First-principles data

Cr₃FeMn₂O₈ (space group R3̄m), temperature: 300 / r2SCAN+U (remark: without scattering by spins) / phonon thermal conductivity κ_ph in the direction where it is highest, from the Boltzmann equation with r2SCAN+U at 300 K 26.19 W m⁻¹ K⁻¹ / orientation-averaged κ_ph at 300 K with all elements monoisotopic (Boltzmann transport, r2SCAN with a Hubbard U correction) 26.26 W m⁻¹ K⁻¹ / lattice thermal conductivity along the a axis at 300 K from the Boltzmann transport equation with r2SCAN+U 26.15 W m⁻¹ K⁻¹ / lattice thermal conductivity along the b axis at 300 K (BTE, r2SCAN+U) 26.15 W m⁻¹ K⁻¹ / phonon thermal conductivity in the c direction at 300 K from the BTE with r2SCAN+U force constants 26.19 W m⁻¹ K⁻¹